Computed values

crystal  system  method  remark  Zn 1s binding energy shift in the initial-state approximation, relative to the Zn mean in the pristine film [eV]  ΔEB(Zn 1s, initial state) with respect to the same site in the defect-free cell [eV]
amorphous In-Ga-Zn oxide (In:Ga:Zn = 2:1:3)  Zn atom (bonded to 4 O; 2.87 Å from the defect) at interstitial H (charge -1; as H on metal; nearest metals Zn at 1.5 Å, Zn at 1.8 Å, Zn at 1.9 Å, Zn at 2.9 Å and Zn at 3.4 Å)  DFT (r2SCAN)  not checked against measurements; a learned potential made the glass; usually not the lowest form at this charge; includes a lasting rearrangement of the glass; without the cell's charged background, about 0.2 eV higher per unit of positive charge; with the core hole its sign may differ  -0.31  -0.24
amorphous InZnO_x (In/Zn = 2/1)  Zn atom (bonded to 3 O; to 4 O without the defect; 2.39 Å from the defect) at an O vacancy with one H 3.1 Å away (charge -1; as H on metal; the missing O was bonded to 3 In; the metals nearest to the vacant site are In at 1.5 Å, In at 2.1 Å, In at 2.4 Å, Zn at 2.4 Å and In at 3.6 Å)  DFT (r2SCAN)  not checked against measurements; a learned potential made the glass; it may ionize in a larger cell; metals trap two of the electrons, and in HSE06 such forms are almost never as stable as charge +1; includes a lasting rearrangement of the glass; without the cell's charged background, about 0.2 eV higher per unit of positive charge; with the core hole its sign may differ  1.06  0.78
amorphous GaZnO_x (Ga/Zn = 1/5)  Zn atom (bonded to 4 O; 3.85 Å from the defect) (the higher in shift of 2 such) at an O vacancy (charge 0; the missing O was bonded to 4 Zn; nearest metals Zn at 1.3 Å, Zn at 1.7 Å, Zn at 1.8 Å, Zn at 2.9 Å and Zn at 3.5 Å)  DFT (r2SCAN)  not checked against measurements; a learned potential made the glass; with the core hole its sign may differ  -0.06  0.06
amorphous In-Ga-Zn-O (In:Ga:Zn = 2:3:1)  Zn atom (bonded to 4 O; 3.52 Å from the defect) at an O vacancy (charge 0; the missing O was bonded to 2 In and 2 Ga; nearest metals Ga at 1.6 Å, In at 2.0 Å, In at 2.2 Å, Ga at 2.2 Å and Zn at 3.5 Å)  DFT (r2SCAN)  not checked against measurements; a learned potential made the glass; with the core hole its sign may differ  -0.11  0.03
amorphous InZnO_x (In/Zn = 1/5)  Zn atom (bonded to 4 O; 3.35 Å from the defect) at interstitial H (charge -1; as H on metal; nearest metals Zn at 1.6 Å, Zn at 1.9 Å, Zn at 2.1 Å, Zn at 3.0 Å and Zn at 3.1 Å)  DFT (r2SCAN)  not checked against measurements; a learned potential made the glass; usually not the lowest form at this charge; without the cell's charged background, about 0.2 eV higher per unit of positive charge; with the core hole its sign may differ  -0.11  -0.27
amorphous InZnO_x (In/Zn = 1/2)  Zn atom (bonded to 5 O; 3.59 Å from the defect) at an O vacancy with one H 4.2 Å away (charge -1; as H on metal; the missing O was bonded to 2 In and 2 Zn; the metals nearest to the vacant site are In at 1.6 Å, Zn at 2.0 Å, Zn at 2.5 Å, In at 3.1 Å and Zn at 3.3 Å)  DFT (r2SCAN)  not checked against measurements; a learned potential made the glass; it may ionize in a larger cell; metals trap two of the electrons, and in HSE06 such forms are almost never as stable as charge +1; without the cell's charged background, about 0.2 eV higher per unit of positive charge; with the core hole its sign may differ  -0.22  0.03
amorphous In-Ga-Zn oxide (In:Ga:Zn = 1:1:4)  Zn atom (bonded to 4 O; 2.94 Å from the defect) at interstitial H (charge -1; as a hydroxyl; nearest metals Zn at 2.3 Å, Zn at 2.7 Å, Zn at 2.7 Å, Ga at 2.8 Å and In at 2.8 Å)  DFT (r2SCAN)  not checked against measurements; a learned potential made the glass; metals trap two of the electrons, and in HSE06 such forms are almost never as stable as charge +1; includes a lasting rearrangement of the glass; without the cell's charged background, about 0.2 eV higher per unit of positive charge; with the core hole its sign may differ  -0.09  -0.06
low-density a-InGaZnO4 (ρ = 5.24 g/cm³)  Zn atom (bonded to 4 O; 3.95 Å from the defect) at interstitial H (charge +1; as a hydroxyl; nearest metals Zn at 2.5 Å, Zn at 2.6 Å, Ga at 3.3 Å, Zn at 3.4 Å and In at 3.4 Å)  DFT (r2SCAN)  not checked against measurements; a learned potential made the glass; includes a lasting rearrangement of the glass; without the cell's charged background, about 0.2 eV higher per unit of positive charge; with the core hole its sign may differ  0.35  0.17
amorphous In-Ga-Zn oxide (In:Ga:Zn = 3:2:1)  Zn atom (bonded to 4 O; 3.43 Å from the defect) at interstitial H (charge +1; as a hydroxyl; nearest metals In at 2.5 Å, In at 2.5 Å, In at 2.6 Å, In at 3.1 Å and Ga at 3.3 Å)  DFT (r2SCAN)  not checked against measurements; a learned potential made the glass; without the cell's charged background, about 0.2 eV higher per unit of positive charge; with the core hole its sign may differ  0.31  0.02
amorphous In-Ga-Zn oxide (In:Ga:Zn = 1:4:1)  Zn atom (bonded to 4 O; 3.50 Å from the defect) at interstitial H (charge +1; as a hydroxyl; nearest metals Ga at 2.3 Å, Ga at 2.4 Å, Ga at 2.7 Å, Ga at 3.0 Å and Ga at 3.0 Å)  DFT (r2SCAN)  not checked against measurements; a learned potential made the glass; without the cell's charged background, about 0.2 eV higher per unit of positive charge; with the core hole its sign may differ  0.38  0.05
amorphous In-Zn oxide (In:Zn = 1:3)  Zn atom (bonded to 4 O; 3.63 Å from the defect) at an O vacancy holding one H (charge -1; as H on metal; the missing O was bonded to 2 In and 2 Zn; nearest metals Zn at 2.1 Å, In at 2.2 Å, In at 2.3 Å, Zn at 2.8 Å and Zn at 3.0 Å)  DFT (r2SCAN)  not checked against measurements; a learned potential made the glass; it may ionize in a larger cell; metals trap two of the electrons, and in HSE06 such forms are almost never as stable as charge +1; without the cell's charged background, about 0.2 eV higher per unit of positive charge; with the core hole its sign may differ  -0.18  0.00
amorphous In-Ga-Zn-O (In:Ga:Zn = 3:1:2)  Zn atom (neighbours O at 2.01, 2.08, 2.11, 2.13, 2.18 and 2.43 Å; nearest metal Ga at 2.77 Å; 3.75 Å from the defect) at an O vacancy (charge +2; the missing O was bonded to 3 In; nearest metals In at 2.5 Å, In at 2.6 Å, In at 3.0 Å, Zn at 3.2 Å and Zn at 3.4 Å)  DFT (r2SCAN)  not checked against measurements; a learned potential made the glass; without the cell's charged background, about 0.2 eV higher per unit of positive charge; with the core hole its sign may differ  -0.23  -0.30